First-principles data

* dolomite-type MnB$_2$SnO$_6$: PBE+U largest spin moment on one atom 4.660 μB